Task: estimate the r2SCAN result for monoclinic RuAsTe (P21).
Answer: avg. NN distance at the Te site (4 neighbors) 2.643 Å

Task: estimate the PBEsol result for monoclinic Hg2Ge2TeSe (P21/m).
Answer: avg. NN distance at the Te site (4 neighbors) 2.880 Å